Q: What does scalar-relativistic r²SCAN give for the Ge + Ba system (two neutral atoms in free space) (lowest electronic state located, positive if the negative end points away from Ba)?
A: The dipole moment at a separation of 2.2 Å is 7.63 D, the dipole moment at a separation of 2.4 Å is 6.55 D and the dipole moment at a separation of 2.6 Å is 7.80 D.

Task: estimate the PBE0-D3(BJ) result for gaseous Y(SiH3)3.
Answer: dipole moment μ 3.13 D, HOMO eigenvalue -6.66 eV, computed HOMO–LUMO gap 3.88 eV, E_ZPE 178.9 kJ mol⁻¹, standard molar entropy at 298 K 479 J/(mol K) and harmonic frequency of the mode with the highest IR intensity 826 cm⁻¹

Q: What does scalar-relativistic r²SCAN give for the Be + Pb system (two neutral atoms in free space) (lowest electronic state located, positive if the negative end points away from Pb)?
A: The dipole moment at a separation of 0.15 Å is 0.08 D, the dipole moment at a separation of 0.2 Å is 0.00 D, the dipole moment at a separation of 0.25 Å is -0.19 D, the dipole moment at a separation of 0.3 Å is -0.37 D, the dipole moment at a separation of 0.35 Å is -0.36 D and the dipole moment at a separation of 0.4 Å is -0.28 D.

Q: What does scalar-relativistic r²SCAN give for the S + Ba system (two neutral atoms in free space) (lowest electronic state located, positive if the negative end points away from Ba)?
A: The dipole moment at a separation of 2 Å is 5.44 D and the dipole moment at a separation of 2.2 Å is 7.71 D.